DFT results

Formula & Symmetry & Case & Theory & Result \\
\hline
Li$_{2}$InGaSe$_{4}$ & I-4 & with the lattice vectors of Li$_{2}$InGaS$_{4}$ & PBEsol & lowest optical phonon at the zone centre (negative if imaginary) 40.11 cm⁻¹ \\
GaAl$_{2}$P$_{2}$N & Imm2 & - & LDA & formation energy -0.56 eV/atom \\